DFT results

According to LC-ωPBE-D3(BJ)/SMD//B3LYP-D4, the aqueous cleavage of the Si-Si bond of Si(OH)-Si at a corner of a ten-atom cage cut from silicon and capped with H, as on a (111) face (a cluster model of silicon) by OH⁻ with N(CH3)4⁺ (3 further explicit waters, etchant at 1 mol/L, its parts already together, direct path with no adduct) (remark: this method missed its lab check; the change with temperature is unreliable; a lower path may exist) has a per-bond log10 TST rate (rate in s⁻¹) for 1 M preassociated etchant at T = 80 °C of 1.7.
At the PBE0-D3(BJ)/SMD//B3LYP-D4 level, the aqueous cleavage of the Si-H bond of Si-H on the dimer of a nine-atom cage cut from Si(100) and capped with H (a cluster model of silicon) by F⁻ (3 further explicit waters, etchant at 1 mol/L, associative path) (remark: this method missed its lab check; the change with temperature is unreliable) shows a log10 of the pseudo-first-order Eyring rate constant per bond in s⁻¹ at 80 °C and 1 mol/L etchant of -8.0.
According to ωB97M-V/SMD//B3LYP-D4, Ge–H bond oxidation in Ge(GeH3)2(OH)-H (Ge cluster model) by aqueous HO2⁻ (one-step oxidation pathway at c_etchant = 1 M, model with 3 additional explicit H₂O) (remark: this method missed its lab check; the change with temperature is unreliable; probably too high, as this functional overestimates saddles with a long O-O bond; ωB97M-V's barriers for Ge and SiGe are far above those from measured etch rates) has a log10 of the pseudo-first-order Eyring rate constant per bond in s⁻¹ at 80 °C and 1 mol/L etchant of -5.8.
According to LC-ωPBE-D3(BJ)/SMD//B3LYP-D4, the aqueous cleavage of the Ti-O bond of Ti(OSiH3)2(OH)-OSiH3 (a cluster model of a silicate of Ti) by HF (3 further explicit waters, etchant at 1 mol/L, a path on which the metal first binds the new group) (remark: this method missed its lab check; the change with temperature is unreliable; the metal has fewer neighbors than in many solids, so may react far more easily than its film; the metal may hold too few waters; ωB97M-V's barriers on metals are below measured ones; forms with a further bridge, which can be much lower, were left out) has a log10 of the pseudo-first-order Eyring rate constant per bond in s⁻¹ at 80 °C and 1 mol/L etchant of 5.3.